Within r2SCAN, CaYS2 [P4/nmm] is found to have a total magnetic moment per atom of 0.00 Bohr magnetons per atom.

cubic Al4UTh [F-43m, cubic] was studied in PBE, where its total magnetic moment per atom equals 0.00 Bohr magnetons per atom.

NaAlTe2 [I-42d] was studied in r2SCAN+rVV10, where its total magnetic moment per atom equals 0.00 Bohr magnetons per atom.

Within r2SCAN, hexagonal Sn5Ir6B2 [P-62m, hexagonal] is found to have a total magnetic moment per atom of 0.00 Bohr magnetons per atom.

Within PBEsol, full-Heusler BiPd2Y is found to have a total magnetic moment per atom of 0.00 Bohr magnetons per atom.

Within PBE, RhPb [P6/mmm] is found to have a total magnetic moment per atom of 0.00 Bohr magnetons per atom.

Within r2SCAN, monoclinic InGeBO5 [C2/c, monoclinic] is found to have a total magnetic moment per atom of 0.00 Bohr magnetons per atom.

Within r2SCAN+U, triclinic CoSr2SbO6 [P-1, triclinic] is found to have a total magnetic moment per atom of 0.00 Bohr magnetons per atom.

orthorhombic cadmium orthogermanate (Cd2GeO4) [Cmcm, orthorhombic] was studied in r2SCAN+rVV10, where its total magnetic moment per atom equals 0.00 Bohr magnetons per atom.

Within r2SCAN, monoclinic Co2Pr2Si2I [P21/m, monoclinic] (remark: 4f moments left out; the magnetic order is undecided) is found to have a total magnetic moment per atom of 0.00 Bohr magnetons per atom.

Within r2SCAN, Ni2BeGe2 [P-3m1] is found to have a total magnetic moment per atom of 0.00 Bohr magnetons per atom.

tetragonal ZnPb2F6 [P42/ncm, tetragonal] was studied in r2SCAN, where its total magnetic moment per atom equals 0.00 Bohr magnetons per atom.

NbO(AsO4) [C2] was studied in r2SCAN+D4, where its total magnetic moment per atom equals 0.00 Bohr magnetons per atom.

Within r2SCAN+rVV10, massicot (plumbous oxide) is found to have a total magnetic moment per atom of 0.00 Bohr magnetons per atom.

tetragonal MgCaRb2Cl6 [I4/m, tetragonal] was studied in r2SCAN+rVV10, where its total magnetic moment per atom equals 0.00 Bohr magnetons per atom.

monoclinic ZrNa2S3 [C2/m, monoclinic] was studied in r2SCAN, where its total magnetic moment per atom equals 0.00 Bohr magnetons per atom.